YHf2N3 [P-3m1]
functional: Eliashberg theory (on r²SCAN's linear response, with PBEsol's spin-orbit correction)
Sommerfeld coefficient γ (r2SCAN, SOC-corrected where applicable): 5.65 mJ/(mol K²)
anisotropic Eliashberg Tc with the r2SCAN functional (incl. SOC correction, if any): 4.9 K
electron-phonon coupling strength: 0.60
isotropic Eliashberg Tc: 4.7 K
spread of the SC gap Δ(k) over the FS (r2SCAN, incl. any SOC correction): 42 %
r2SCAN London penetration depth λL in the clean limit, including any SOC correction: 37 nm